According to SOGGA, intermetallic ZrRhAl5 (P4/mmm) has a second-order elastic constant C33 of 244.9 GPa, a second-order elastic constant C44 of 76.65 GPa, a ν_VRH of 0.240, a polycrystalline longitudinal sound velocity of 6.962 km s⁻¹, a S-wave velocity of the polycrystalline material of 4.073 km s⁻¹ and a θ_D^el of 527.1 K.

According to PET-OMAD-S (machine-learned potential), mercury beryllium sulfide (HgBeS2) (R3m) (remark: without LO-TO splitting) has a highest Γ-point phonon frequency of 592 cm-1.

At the DFT-r2SCAN level, NiCO3 (R-3c) (+2% uniaxial strain along [1-100]) (remark: not the ground state) shows a strain averaged over the two transverse directions of -0.603 %.

At the mBEEF level, M-EuTaO4 shows a largest on-site spin moment of 6.055 μB.

According to DFT (LDA), intermetallic TaFeGa5 (P4/mmm) (biaxially strained by -0.75% in the (001) plane) has an E_strain of 0.858 meV per atom and a mean biaxial stress (tension positive) of -1.493 GPa.

At the PET-OMat-S (machine-learned potential) level, intermetallic Zr4Ni4LiAg (P4/mbm) shows a Hill shear modulus of 41.14 GPa, a Young's modulus (Voigt–Reuss–Hill average) of 110.1 GPa, a max. Γ phonon freq. (computed cell) of 371.2 cm-1, a ΔE relative to the P4/m configuration of -2.594 meV per atom, a ν_VRH of 0.339 and a polycrystalline longitudinal sound velocity of 4.870 km s⁻¹.

According to vdW-DF-cx, SbIn3Te6 (P2_1/m) has a m_e* of 0.26 m0.

At the HISS level, intermetallic ZrFe4Al8 (I4/mmm) (pressure: 5 GPa) (remark: doubtful) shows a cell volume per atom of 14 Å³ per atom.

According to r²SCAN+D3(BJ), C9H7P3 (P-1) (biaxially strained by +2% in the (001) plane, cell otherwise fixed) has a calculated E_gap of 1.3 eV.

At the WC level, intermetallic TaCr2Co5 (Cmmm) shows a density of electronic states g(E) within roughly 0.2 eV on either side of the Fermi level of 1.164 states/eV per atom.

According to AM05, strontium tin sulfide (Sr3SnS) (Pm-3m) has a cell volume per atom of 35 Å³ per atom.

According to DFT-PBEsol, Cr4AgZnSe8 (F-43m) has an incompressibility of 80 GPa.

At the DFT (LDA) level, barium vanadium oxide (BaVO3) (Pm-3m) (remark: doubtful) shows a largest on-site spin moment of 0.000 μB.

At the PET-OMAD-S+D3(BJ) (machine-learned potential) level, anti-ReO3 Cu3N (biaxially strained by +1.6% in the (110) plane, cell otherwise fixed) shows an E_strain of 5.944 meV per atom and a mean biaxial stress (tension positive) of 4.410 GPa.

At the WC level, ScTi2FeO6 (R3) shows a net magnetization of 0.3 μB per atom.

According to TM, ReMo3SSe7 (Pm) has a density of electronic states g(E) within roughly 0.4 eV on either side of the Fermi level of 0.241 states/eV per atom.

At the DFT (LDA) level, Cd3PbSe4 (Pm-3m) (on the lattice of Cd3PbS4) shows an incompressibility of 126 GPa.

According to mBEEF, scheelite-type LiLuF4 has a cell volume per atom of 11 Å³ per atom.

According to vdW-DF-cx, niobium tungsten boride (NbWB2) (Amm2) has a density of electronic states g(E) within roughly 0.2 eV on either side of the Fermi level of 0.369 states/eV per atom and a mean Fermi speed of 5.932 10⁵ m/s.

According to DFT-PBEsol, CoRhBr6 (R-3) has a ΔE_f of -0.4 eV atom⁻¹.

According to MACE-MPA-0 (machine-learned potential), Cd2Hg2SeTe3 (P3m1) has a Hill shear modulus of 12.42 GPa, a Young's modulus (Voigt–Reuss–Hill average) of 33.23 GPa, a second-order elastic constant C11 of 53.83 GPa, a second-order elastic constant C12 of 30.80 GPa, a second-order elastic constant C13 of 20.51 GPa and a second-order elastic constant C33 of 57.70 GPa.

At the SevenNet-l3i5 (machine-learned potential) level, intermetallic Sc5FePd4 (P4/mmm) shows a lowest ω_opt(Γ) (< 0 if imaginary) of 26.18 cm-1.

According to SevenNet-0 (machine-learned potential), La2OSeF2 (R-3m) has a lowest ω_opt(Γ) (< 0 if imaginary) of 43.35 cm-1.

At the DFT-r2SCAN level, sodium gold arsenide (Na5AuAs2) (R-3m) shows a cell volume per atom of 23 Å³ per atom.